First-principles data

formula	case	functional	remark	result
gaseous SiPh(OMe)	name: methoxo(phenyl)silicon	ωB97X-D3(BJ)	-	Hirshfeld charge on the Si atom 0.23 e; Hirshfeld charge on the phenyl ligand -0.10 e; Hirshfeld charge on the methoxo ligand -0.13 e
gaseous SiF(OMe)	name: fluoro(methoxo)silicon	ωB97X-D3(BJ)	-	Hirshfeld charge on the Si atom 0.35 e; Hirshfeld charge on the F atom -0.22 e; Hirshfeld charge on the methoxo ligand -0.13 e
gaseous SiH(OH)3	name: trihydroxysilane	ωB97X-D3(BJ)	-	Hirshfeld charge on the Si atom 0.51 e; Hirshfeld charge on the lone H on the central Si -0.08 e; Hirshfeld charge on each hydroxo ligand -0.14 e
gaseous Si(CF3)Cl3⁻	doublet, anion of: trichloro(trifluoromethyl)silane	ωB97X-D3(BJ)	-	Hirshfeld charge on the Si atom 0.13 e; Hirshfeld charge on the trifluoromethyl ligand -0.29 e; least positive Hirshfeld charge on one Cl atom -0.31 e; most positive Hirshfeld charge on one Cl atom -0.22 e; Hirshfeld spin population on the Si atom 0.54; Hirshfeld spin population on the trifluoromethyl ligand 0.03
gaseous Si(nPr)(OMe)2	name: dimethoxo(propyl)silicon	ωB97X-D3(BJ)	-	Hirshfeld charge on the Si atom 0.35 e; Hirshfeld charge on the propyl ligand -0.06 e; least positive Hirshfeld charge on one methoxo ligand -0.15 e; most positive Hirshfeld charge on one methoxo ligand -0.14 e; Hirshfeld spin population on the Si atom 0.69; Hirshfeld spin population on the propyl ligand 0.12
gaseous Si(iBu)Cl3⁺	doublet, cation of: trichloro(isobutyl)silane	ωB97X-D3(BJ)	-	Hirshfeld charge on the Si atom 0.42 e; Hirshfeld charge on the isobutyl ligand 0.51 e; Hirshfeld charge on each Cl atom 0.02 e; Hirshfeld spin population on the Si atom 0.14; Hirshfeld spin population on the isobutyl ligand 0.68; Hirshfeld spin population on each Cl atom 0.06
gaseous SiCl3(NMe2)	name: trichloro(dimethylamino)silane	ωB97X-D3(BJ)	-	Hirshfeld charge on the Si atom 0.38 e; least positive Hirshfeld charge on one Cl atom -0.13 e; most positive Hirshfeld charge on one Cl atom -0.10 e; Hirshfeld charge on the dimethylamido ligand -0.05 e
gaseous SiOClBr⁺	doublet, cation of: bromochlorooxosilicon	ωB97X-D3(BJ)	-	Hirshfeld charge on the Si atom 0.67 e; Hirshfeld charge on the O atom -0.05 e; Hirshfeld charge on the Cl atom 0.15 e; Hirshfeld charge on the Br atom 0.24 e; Hirshfeld spin population on the Si atom 0.04; Hirshfeld spin population on the O atom 0.89
gaseous SiCl3(NH2)⁺	doublet, cation of: aminotrichlorosilane	ωB97X-D3(BJ)	-	Hirshfeld charge on the Si atom 0.45 e; least positive Hirshfeld charge on one Cl atom 0.03 e; most positive Hirshfeld charge on one Cl atom 0.04 e; Hirshfeld charge on the amido ligand 0.46 e; Hirshfeld spin population on the Si atom 0.03; lowest Hirshfeld spin population on one Cl atom 0.01
gaseous Si(CF3)F⁺	doublet, cation of: fluoro(trifluoromethyl)silicon	ωB97X-D3(BJ)	-	Hirshfeld charge on the Si atom 0.80 e; Hirshfeld charge on the trifluoromethyl ligand 0.30 e; Hirshfeld charge on the lone F on the central Si -0.10 e; Hirshfeld spin population on the Si atom 0.43; Hirshfeld spin population on the trifluoromethyl ligand 0.53; Hirshfeld spin population on the lone F on the central Si 0.04
gaseous SiH2Br2	name: dibromosilane	ωB97X-D3(BJ)	-	Hirshfeld charge on the Si atom 0.30 e; Hirshfeld charge on each H atom -0.06 e; Hirshfeld charge on each Br atom -0.09 e
gaseous SiH2(C2H4)⁻	doublet, rearranged, anion of: (ethylene)dihydridosilicon	ωB97X-D3(BJ)	the ion is at best metastable	Hirshfeld charge on the Si atom -0.30 e; Hirshfeld spin population on the Si atom 0.18
gaseous SiClBr3	name: tribromochlorosilane	ωB97X-D3(BJ)	-	Hirshfeld charge on the Si atom 0.28 e; Hirshfeld charge on the Cl atom -0.09 e; Hirshfeld charge on each Br atom -0.06 e
gaseous SiH(OEt)2	name: diethoxohydridosilicon	ωB97X-D3(BJ)	-	Hirshfeld charge on the Si atom 0.33 e; Hirshfeld charge on the lone H on the central Si -0.07 e; Hirshfeld charge on each ethoxo ligand -0.13 e; Hirshfeld spin population on the Si atom 0.71; Hirshfeld spin population on the lone H on the central Si 0.09; Hirshfeld spin population on each ethoxo ligand 0.1
gaseous SiH2(OtBu)⁺	singlet, cation of: (tert-butoxo)dihydridosilicon	ωB97X-D3(BJ)	-	Hirshfeld charge on the Si atom 0.79 e; Hirshfeld charge on each lone H on the central Si 0.02 e; Hirshfeld charge on the tert-butoxo ligand 0.18 e
gaseous Si(OH)4⁺	doublet, cation of: tetrahydroxysilane	ωB97X-D3(BJ)	-	Hirshfeld charge on the Si atom 0.71 e; least positive Hirshfeld charge on one hydroxo ligand -0.03 e; most positive Hirshfeld charge on one hydroxo ligand 0.17 e; Hirshfeld spin population on the Si atom 0.01; lowest Hirshfeld spin population on one hydroxo ligand 0.00; highest Hirshfeld spin population on one hydroxo ligand 0.49
gaseous Si(OMe)4⁺	doublet, cation of: tetramethoxysilane	ωB97X-D3(BJ)	-	Hirshfeld charge on the Si atom 0.63 e; least positive Hirshfeld charge on one methoxo ligand -0.02 e; most positive Hirshfeld charge on one methoxo ligand 0.20 e; Hirshfeld spin population on the Si atom 0.01; lowest Hirshfeld spin population on one methoxo ligand 0.01; highest Hirshfeld spin population on one methoxo ligand 0.49
gaseous Si(allyl)F3⁺	doublet, cation of: (allyl)trifluorosilane	ωB97X-D3(BJ)	-	Hirshfeld charge on the Si atom 0.70 e; Hirshfeld charge on the allyl ligand 0.72 e; Hirshfeld charge on each F atom -0.14 e; Hirshfeld spin population on the Si atom 0.07; Hirshfeld spin population on the allyl ligand 0.90; Hirshfeld spin population on each F atom 0.01
gaseous SiCl2(OH)⁺	singlet, cation of: dichloro(hydroxo)silicon	ωB97X-D3(BJ)	-	Hirshfeld charge on the Si atom 0.72 e; Hirshfeld charge on each Cl atom 0.13 e; Hirshfeld charge on the hydroxo ligand 0.03 e
gaseous SiMe2Br2⁻	doublet, anion of: dibromodimethylsilane	ωB97X-D3(BJ)	-	Hirshfeld charge on the Si atom 0.15 e; Hirshfeld charge on each methyl ligand -0.19 e; Hirshfeld charge on each Br atom -0.39 e; Hirshfeld spin population on the Si atom 0.56; Hirshfeld spin population on each methyl ligand 0.05; Hirshfeld spin population on each Br atom 0.17
gaseous SiHMe2Cl⁺	doublet, cation of: chlorodimethylsilane	ωB97X-D3(BJ)	-	Hirshfeld charge on the Si atom 0.52 e; Hirshfeld charge on the lone H on the central Si 0.00 e; least positive Hirshfeld charge on one methyl ligand 0.10 e; most positive Hirshfeld charge on one methyl ligand 0.34 e; Hirshfeld charge on the Cl atom 0.05 e; Hirshfeld spin population on the Si atom 0.18
gaseous Si(allyl)H3⁺	doublet, cation of: (allyl)silane	ωB97X-D3(BJ)	-	Hirshfeld charge on the Si atom 0.47 e; Hirshfeld charge on the allyl ligand 0.60 e; Hirshfeld charge on each lone H on the central Si -0.01 e; Hirshfeld spin population on the Si atom 0.11; Hirshfeld spin population on the allyl ligand 0.86; Hirshfeld spin population on each lone H on the central Si 0.03
gaseous SiHMe(OEt)	name: ethoxohydrido(methyl)silicon	ωB97X-D3(BJ)	-	Hirshfeld charge on the Si atom 0.29 e; Hirshfeld charge on the lone H on the central Si -0.09 e; Hirshfeld charge on the methyl ligand -0.06 e; Hirshfeld charge on the ethoxo ligand -0.14 e; Hirshfeld spin population on the Si atom 0.74; Hirshfeld spin population on the lone H on the central Si 0.07
gaseous SiH2(NEt2)	name: (diethylamido)dihydridosilicon	ωB97X-D3(BJ)	-	Hirshfeld charge on the Si atom 0.19 e; Hirshfeld charge on each lone H on the central Si -0.08 e; Hirshfeld charge on the diethylamido ligand -0.03 e; Hirshfeld spin population on the Si atom 0.69; Hirshfeld spin population on each lone H on the central Si 0.06; Hirshfeld spin population on the diethylamido ligand 0.19
gaseous SiH2(OMe2)⁻	doublet, in loosely held pieces, anion of: (dimethyl ether)dihydridosilicon	ωB97X-D3(BJ)	-	Hirshfeld charge on the Si atom -0.55 e; Hirshfeld spin population on the Si atom 0.89
gaseous SiF3(NH3)⁻	singlet, in loosely held pieces, anion of: amminetrifluorosilicon	ωB97X-D3(BJ)	-	Hirshfeld charge on the Si atom -0.03 e; Hirshfeld charge on each F atom -0.30 e
gaseous SiH2(vinyl)⁻	singlet, anion of: dihydrido(vinyl)silicon	ωB97X-D3(BJ)	-	Hirshfeld charge on the Si atom -0.31 e; Hirshfeld charge on each lone H on the central Si -0.15 e; Hirshfeld charge on the vinyl ligand -0.39 e
gaseous SiFClBrI⁺	doublet, cation of: bromochlorofluoroiodosilane	ωB97X-D3(BJ)	-	Hirshfeld charge on the Si atom 0.45 e; Hirshfeld charge on the F atom -0.13 e; Hirshfeld charge on the Cl atom 0.05 e; Hirshfeld charge on the Br atom 0.17 e; Hirshfeld charge on the I atom 0.46 e; Hirshfeld spin population on the Si atom 0.01
gaseous SiH2(OMe)⁻	singlet, anion of: dihydrido(methoxo)silicon	ωB97X-D3(BJ)	-	Hirshfeld charge on the Si atom -0.28 e; Hirshfeld charge on each lone H on the central Si -0.17 e; Hirshfeld charge on the methoxo ligand -0.38 e
gaseous SiEt⁺	singlet, cation of: ethylsilicon	ωB97X-D3(BJ)	-	Hirshfeld charge on the Si atom 0.72 e; Hirshfeld charge on the ethyl ligand 0.28 e
gaseous Si(vinyl)F3	name: trifluoro(vinyl)silane	ωB97X-D3(BJ)	-	Hirshfeld charge on the Si atom 0.59 e; Hirshfeld charge on the vinyl ligand -0.04 e; Hirshfeld charge on each F atom -0.19 e
gaseous SiH2(iPr)⁻	singlet, anion of: dihydrido(isopropyl)silicon	ωB97X-D3(BJ)	-	Hirshfeld charge on the Si atom -0.32 e; Hirshfeld charge on each lone H on the central Si -0.16 e; Hirshfeld charge on the isopropyl ligand -0.36 e